We ran r²SCAN on Ga6Sr (P4/mmm) and found that its near-Fermi-level density of states (DOS, window half-width ≈ 0.2 eV) is 0.306 states/eV per atom.